According to PET-OMat-S (machine-learned potential), Ir₃Ni₅Ge₂Si₆ (space group Pm) (+2% biaxial strain in the (001) plane, other dimensions held) has a total energy per atom referenced to zero strain of 12.71 meV per atom and a mean in-plane stress σ∥ (positive = tensile) of 7.143 GPa.